When Sc3Cu2Cd [P4/mmm] is calculated with r2SCAN, the Sc 3d orbital occupancy per atom is 2.0, the barycentre of the filled part of the Sc 3d band referenced to the Fermi energy is -1.76 eV, the Cu 3d orbital occupancy per atom is 9.7, the barycentre of the filled part of the Cu 3d band referenced to the Fermi energy is -3.38 eV, the Cd 4d orbital occupancy per atom is 9.9 and the barycentre of the filled part of the Cd 4d band referenced to the Fermi energy is -8.98 eV. We ran r2SCAN+rVV10 on C3H6BrLiN2 [P21/c] and found that its C 2p orbital occupancy per atom is 2.7, its mean energy of the filled carbon 2p states measured from the valence band edge is -4.98 eV, its N 2p orbital occupancy per atom is 3.3, its mean energy of the filled nitrogen 2p states measured from the valence band edge is -3.79 eV, its H 1s orbital occupancy per atom is 0.6 and its mean energy of the filled hydrogen 1s states measured from the valence band edge is -5.03 eV.